Calculated properties

1. Zn2SbI in P-6m2, at 0.5 GPa: GGA-PBE density of states at the Fermi level 0.301 states/eV per atom, average Fermi velocity 6.410 10⁵ m/s
2. Fe2AsBr in P3m1, at 4 GPa: r2SCAN meta-GGA density of states at the Fermi level 0.512 states/eV per atom, average Fermi velocity 2.264 10⁵ m/s, spin polarisation of the electronic states near the Fermi level -15.79 %, largest single-site spin moment (m_max) 2.660 μ_B
3. Zr4Al2CO in P-3m1, using the Ti4Al2CO cell parameters: GGA-PBE density of states at the Fermi level 0.508 states/eV per atom
4. SnSiGe2 in P3m1: GGA-PBE density of states at the Fermi level 0.071 states/eV per atom